Calculated properties

Calculations on a vacancy of Al next to a vacancy of O in θ-Al2O3 in C2/m (charge +2, spin 3/2, on the Al site with 4 O at a mean 1.77 Å and the O site with 3 Al at a mean 1.83 Å, about Cs symmetry, nucleus: O with 2 Al at 1.90 to 1.91 Å, with the most spin) with DD-PBE0 on HSE06 geometries (remark: the ground state is unsure) yield a ¹⁷O isotropic hyperfine coupling constant of -17.3 MHz, an anisotropic ¹⁷O hyperfine coupling constant b (A∥ = a + 2b) of -45.0 MHz, a nuclear quadrupole coupling constant of ¹⁷O of -16.0 MHz and a net spin within the atom's Voronoi cell of 0.933 electrons.

With harmonic transition-state theory on r²SCAN+rVV10//rev-vdW-DF2, we obtain for the Si₃H₈ + Cl → SiH₃SiH₂SiH₂ + HCl reaction with all species adsorbed on Co/Si-terminated CoSi(100) (remark: the same calculation in rev-vdW-DF2 missed its lab check on barriers; an adsorbate has partly split; the slab's lower magnetic state isn't used) a log10 of the forward reaction rate per site in s⁻¹ at unit coverages and 200 °C of -0.5, a log10 of the forward reaction rate per site in s⁻¹ at unit coverages and 300 °C of 1.9, a log10 of the forward reaction rate per site in s⁻¹ at unit coverages and 400 °C of 3.6 and a common logarithm of the rate constant of the back reaction in s⁻¹ per site, at 300 °C and unit coverages of 6.5.

With optB88-vdW//PBE0-D3(BJ), we obtain for the gas-phase reaction Rh(MeCp)(chd) → Rh(chd) + MeCp (chd: 1,3-cyclohexadiene) (remark: not checked against measurements; a structure keeps a stray imaginary mode) a ΔH_298K of reaction of 423.1 kJ mol⁻¹.

Calculations on the gas-phase dissociation AlMe2Et → AlMeEt + CH3 with ωB97M-V//ωB97X-D3(BJ) (remark: not checked against measurements) yield a bond strength (BDE, 0 K) of 3.62 eV.

Calculations on a free-standing (001) film of 6 cation layers cut from polar orthorhombic (Pca21) HfO2 (polar axis c, 1×2 cell, with 2 × (OH⁻ added on the positive face and H⁺ added on the negative face), doped with 1 Zr for Hf per 52 Å² cell, dopants in the outermost cation layer at the polarization's negative face) with LDA on r²SCAN+rVV10 geometries (remark: not checked against measurements) yield a solution energy (taking up monoclinic ZrO2 and giving off monoclinic HfO2) of -0.144 eV per Zr.

Calculations on the reaction [C4H9S]* + Hf(NMe2)4 → NMe2* + [C4H9S]Hf(NMe2)3 (Hf(NMe2)4 = tetrakis(dimethylamido)hafnium) at a full inhibitor layer of butanethiol (bound by BuSH → C4H9S* + ½ H2; 6.1 per nm²) on clean (111) surface of copper (A = 1.48 nm², P = 10 Pa) with transition-state theory on rev-vdW-DF2//r²SCAN+rVV10 (remark: not checked against measurements; a surface atom is drawn up, over an unknown barrier; an inhibitor lifts off the surface, over an unknown barrier; from a constrained structure, not a true saddle; includes a rearrangement of the surface; the final products' energy is unknown; the top may be a constrained point on the way into the layer; with estimated vibrations) yield a lg(r_net / s⁻¹) per site, competing pathways excluded, T = 150 °C of -36.6, a lg(r_net / s⁻¹) per site, competing pathways excluded, T = 250 °C of -30.6 and a lg(r_net / s⁻¹) per site, competing pathways excluded, T = 350 °C of -26.5.

Calculations on a C atom (in C2H5O3Zn; bonded to 2 H, O and C) of the adsorbed product of the step O-ZnEt* + O3 → O-Zn(CH2CH2-OOOH)* (earlier: ZnEt2 binds at O-H and loses Et as C2H6) on hydroxylated (0001) surface of wurtzite ZnO with 5.6 bridging OH groups per nm² (adsorbed at an areal density of 0.92/nm²) with HSE06 ΔSCF on r²SCAN+rVV10 geometries (remark: not checked against measurements; the slab has an unscreened polarization field; the product may have lower forms) yield a core-level C 1s binding-energy shift (relative to C bonded to 3 H and C in gaseous ZnEt2) of -0.53 eV.

With PBE0-D3(BJ)/SMD//B3LYP-D4, we obtain for the reaction Si(CH₃)(OSiH₃)₃ + H₃PO₄ → Si(CH₃)(OSiH₃)₂(OP(O)(OH)₂) + SiH₃(OH) in aqueous solution (undissociated solutes at 1 mol L⁻¹ in pure water, no explicit solvent molecules) (remark: checked against only a few measurements) a ΔG at 25 °C of 9.1 kJ mol⁻¹.

With PBE0-D3(BJ)/SMD//B3LYP-D4, we obtain for Si-Si bond cleavage in Si(SiH₃)(OH)₂-SiH₃ (a cluster model of silicon) by HF₂⁻ in aqueous solution (1 M etchant, 3 more waters treated explicitly, associative channel) (remark: this method missed its lab check) an activation free energy at 25 °C (largest rise from the reactants or any earlier minimum) of 52.2 kJ mol⁻¹ and a log10 of the Eyring rate constant per bond (s⁻¹) at 25 °C and 1 M etchant of 3.6.

With DD-PBE0, we obtain for H at an interstitial site in amorphous Ga-Zn oxide (Ga:Zn = 5:1 at. ratio) (averaged over sites) (remark: a learned potential made the glass; leaves out levels buried in the valence band, so may be too shallow) a filled Kohn-Sham level of H relative to the conduction band minimum, charge -1 of -4.04 eV.

With DD-r²SCAN, we obtain for a phosphorus dopant on a nitrogen site (P_N) in GaN (spin-polarized, total moment 1 μB at charge state +1 and 0 μB at charge state 0) (remark: from an extrapolated curve; such values missed their lab check) a lattice relaxation energy in charge state +1, starting from the relaxed structure of charge state 0 of 0.33 eV and a Huang–Rhys S of the final charge state +1 after a vertical transition at the geometry of charge state 0 of 7.3.

With r²SCAN on r²SCAN+rVV10 geometries, we obtain for intact adsorbed GaEt3 on Si(100)-(2×1), with one OH and one H on each dimer, and every OH on the same side of the row (coverage 0.85 per nm²) an adsorbate-induced vacuum level shift relative to the adsorbate-free surface of 0.39 eV.

With DFT (PBEsol), we obtain for the band of the C-H stretch of CH3 bonded to Ru and Si (the 3rd highest in wavenumber of 3 such; one mode per cell) at the reacting site before the step Cl* + SiMe3* → SiMe3Cl (earlier: SiMe3Cl dissociates at its bond to Cl) on pristine Ru(0001) slab (simulation cell of 1.0 nm²) (remark: not checked against measurements) an IR intensity per cell from the dynamic dipole normal to the surface of 0.0 km/mol.

Calculations on Y-substituted wurtzite GaN (8.33% cation-site substitution) (Ga₄₄Y₄N₄₈ SQS (one configuration), (0001) film strained biaxially by +1%, homogeneous +P to -P or reverse switching through the layered hexagonal structure) with r2SCAN meta-GGA yield a spontaneous polarisation along c, taken as half the switched charge of 122.5 μC cm⁻².

With r²SCAN+rVV10, we obtain for polar orthorhombic HfO₂ (space group 29) with cation-site Ca at 3.12% and compensating O vacancies on 1.56% of the O sublattice ((111) film, biaxial strain ε = +2%, one quasi-random cation arrangement in a Hf₃₁CaO₆₃ cell) a cell volume divided by the number of cation sites of 34.04 Å3, a mean displacement of the anions along the polar axis from the cubic fluorite positions of 0.256 Å and an in-plane film stress, averaged over the two in-plane directions (tensile > 0) of 6.7 GPa.

Calculations on a slab model of the monoclinic HfO₂ (100) surface (P21/c, free-standing, 6 cation layers) (with 1 adsorbed HF per face in a 27 Å² surface unit cell) with one-shot HSE06 on r²SCAN+rVV10 orbitals and geometries (remark: not checked against measurements; sensitive to the arrangement of H; the k-mesh can miss a band edge) yield an IP (average of both sides) of 9.08 eV, an Eea averaged over the two sides of 3.17 eV and a computed band gap (counting any surface states) of 5.92 eV.